First-principles data

With B1WC, we obtain for monoclinic Si2C3 (space group C2/m) ([100] axis strained uniaxially by -1%) a theoretical band gap of 1.91 eV.

With HLE16, we obtain for beta-Li3N (sheared by +1.5% between the [11-20] and [1-100] axes) an electron effective mass of 0.42 m_e.

Calculations on tetragonal Mg-Ta-Pd compound MgTaPd6 (space group P4/mmm) with DFT (r2SCAN) yield a lowest optical phonon at the zone centre (negative if imaginary) of 105.2 cm⁻¹.

With HSE06+BSE, we obtain for monoclinic yttrium zinc tin oxide Y2ZnSnO6 (space group C2/m) a reflectance at 589 nm of 12.45 % and a refractive index at 589 nm of 2.091.